Calculations on an O vacancy at the 180° domain wall on (010) in polar orthorhombic (Pca2₁) HfO$_2$ (with the tetragonal pattern reversed and the polar layers in register, which is locally Pbca, charge +2, defect at (0.25, 0.25, 0.25) of the non-polar parent's cell, 4-fold O site, one defect per 53 Å² of wall, wall moving with oxygen staying in its cation tetrahedron) with LDA on r²SCAN+rVV10 geometries (remark: not checked against measurements; a lower path may be missing; a lower form on the path isn't counted; a well on the path isn't counted; uncorrected for its images' field, which can attract the wall) yield a barrier for the wall to step through the defect (easier direction) of 1.189 eV and a barrier for the wall to step through the defect (harder direction) of 1.250 eV. Calculations on wurtzite AlN with Er replacing Al at the 180° domain wall on (10-10) (zigzag inversion domain wall IDB*, defect charge 0, one defect in every 93 Å² of wall plane, wall held planar throughout its motion) with r²SCAN+rVV10 (remark: not checked against measurements) yield a barrier for the wall to step through the defect (easier direction) of 3.249 eV, a barrier for the wall to step through the defect (harder direction) of 3.370 eV, a highest overall climb for the wall to pass the defect (easier direction) of 3.338 eV, a highest overall climb for the wall to pass the defect (harder direction) of 3.370 eV and a barrier for the same area of wall without the defect of 3.109 eV. Calculations on an La_Hf–V_O pair at the 180° domain wall lying in the (010) plane of the polar o-phase (Pca2₁) of Hf$_{0.5}$Zr$_{0.5}$O$_2$ (tetragonal pattern preserved, polar layers aligned, layered cation ordering along c, charge state +1, defect at (0, 0, 0) and (0.25, -0.25, 0.25) in the nonpolar parent cell, 3-fold coordinated O site, one defect per 53 Å² of wall area, wall motion with O remaining inside its cation tetrahedron) with r²SCAN+rVV10 (remark: not checked against measurements; the defect changes its form as the wall passes; a layer can be half reversed, so the wall's places are only nominal; the defect's form is only metastable; the wall slides freely from some places; uncorrected for its images' field, which can attract the wall) yield a barrier for the wall to step through the defect (easier direction) of 0.039 eV and a barrier for the wall to step through the defect (harder direction) of 1.507 eV. Calculations on Ta in place of Li at the 180° domain wall on (11-20) in R3c LiNbO3 (the Y wall, charge +4, defect at (0.25, 0.25, 0.25) of the non-polar parent's rhombohedral cell, one defect per 82 Å² of wall) with r²SCAN+rVV10 (remark: not checked against measurements; a well on the path isn't counted; uncorrected for its images' field, which can attract the wall) yield a barrier for the wall to step through the defect (easier direction) of 1.379 eV, a barrier for the wall to step through the defect (harder direction) of 1.389 eV, a highest overall climb for the wall to pass the defect (easier direction) of 1.434 eV and a highest overall climb for the wall to pass the defect (harder direction) of 1.510 eV.